Au4AgSn, (010) film, about 13 Å thick (on the ordered crystal's own axes), with Co for the outermost Au by r²SCAN => density of electronic states g(E) within roughly 0.2 eV on either side of the Fermi level 0.363 states/eV per atom, spin polarisation near the Fermi level -13.73 %, maximum site-projected spin moment 1.966 μ_B
rhombohedral AuRh₂Y₄(101̄1) [R3̄m, #166], 8.2 Å film by PBEsol => density of electronic states g(E) within roughly 0.2 eV on either side of the Fermi level 0.930 states/eV per atom